Computed values

Within HSE06 on r2SCAN+rVV10 geometries, a bilayer of GaSe-type In2SSe (S-In-In-Se from the bottom) in AbbA BaaB stacking (sites labeled bottom to top, uppercase for anions and lowercase for cations) (remark: not checked against measurements) is found to have a computed bandgap energy of 2.06 eV. Within HSE06 on r2SCAN+rVV10 geometries, Pca2₁ HfO₂ with 6.25% Ti on the cation sites (Hf₃₀Ti₂O₆₄ SQS (one configuration), (001) film strained biaxially by 0%, collective polarization reversal, anions crossing the cation planes, Pbcm-mediated) is found to have a computed bandgap energy (at the transition state) of 4.72 eV. Within HSE06 on r2SCAN+rVV10 geometries, zinc blende Al0.75Sc0.25N with Ca on 4.17% of the cation sites and Si on 4.17% of the cation sites (stress-free, one quasi-random Al32Sc12Si2Ca2N48 cell) (remark: this method missed its lab check) is found to have a computed bandgap energy (counting any defect levels) of 3.59 eV. layered hexagonal (held flat) AlN with Mg on 25% of the cation sites and Zr on 25% of the cation sites, with the dopants filling whole columns along c (unstrained Al₂₄Mg₁₂Zr₁₂N₄₈ supercell) was studied in HSE06 on r2SCAN+rVV10 geometries (remark: this method missed its lab check), where its computed bandgap energy (counting any defect levels) equals 2.67 eV.